Calculations on Cs2U2O7 [No. 12] (under biaxial strain of +1.5% in the (001) plane) with B3PW91 yield a calculated direct band gap of 3.747 eV.

Calculations on SrZn2F6 [C2/m] with DFT-r2SCAN yield an average electron effective mass of 0.55 m_e.

With DFT-r2SCAN, we obtain for Cu3AgZn [No. 15] a ρ_calc of 9.254 g cm⁻³, a ⟨dNN⟩ of 2.582 Å, a lattice constant a of 4.544 Å, a b lattice parameter of 13.31 Å, a cell parameter along the c axis of 4.554 Å and a β angle of the conventional unit cell of 108.4 deg.

Calculations on Fe3Pt2Pd [P4/mmm] (spins parallel) with MS-PBEl yield a D(E) averaged from about 0.4 eV below to about 0.4 eV above EF of 0.619 states/eV per atom, a spin polarisation in the vicinity of the Fermi level of -44.63 % and a largest on-site spin moment of 3.098 μ_B.